crystal & space group & case & functional & ρv² of the slowest elastic wave at 12% elongation [GPa] & ρv² of the slowest elastic wave at 15% elongation [GPa] \\
\hline
tantalum trialuminide & I4/mmm, #139 & D0₂₂ lattice strained normal to the (001) plane, in-plane lattice parameters held fixed & r2SCAN & 46.8 & 38.0 \\